HSE06 gives trigonal cadmium mercury zinc sulfide (Cd$_3$Hg$_2$ZnS$_6$) (P3m1) a calculated E$_g$^dir of 1.294 eV. HSE06 predicts that Li2SiTe3 (Imm2) has a calculated E$_g$^dir of 0.924 eV.